* Ti2Na2RbCsO6 (#38): MACE-MPA-0 (machine-learned potential) incompressibility 50 GPa